Formula; Space group; Case; Theory; Remark; Result
HfTaC; R3m, no. 160; -; SevenNet-0 (machine-learned potential); -; volume per atom 15.1 Å³/atom
W3MoSe6Te2; P3m1, no. 156; -1.5% (0001) biaxial strain; rev-vdW-DF2; -; effective mass of electrons 0.48 m_e
Pb2HfNbO6; P4/mmm, no. 123; P4/mmm ordering, 33% unlike pairs; revTPSS; -; calculated E_gap 0.00 eV
tungsten(VI) chloride; Im-3m, no. 229; -; rev-vdW-DF2; -; calculated smallest valence-to-conduction band gap at the same k-point 1.974 eV
CaPbCrNbO6; F-43m, no. 216; -; GGA-PBE; -; formation enthalpy -2.30 eV per atom
fluorite-type CoSi2; Fm-3m; +1% uniaxial strain along [111]; GFN1-xTB (tight binding); -; lowest optical phonon frequency at Γ (imaginary shown as negative) 301.8 cm^-1
GaAl2N3; P3m1; +3% uniaxial strain along [0001], other dimensions held; PBE+D3; doubtful; directional harmonic mean hole mass ⟨1/m_h*⟩⁻¹ 0.551 m_e
In3Ga2Al3P8; Cm; +1.5% biaxial strain in the (001) plane, other dimensions held; r²SCAN; doubtful; effective mass of electrons 0.15 m_e